Q: What does TPSS give for tetragonal Zn2Cu2CaB in P4/mmm?
A: The average volume per atom is 15 A^3/atom.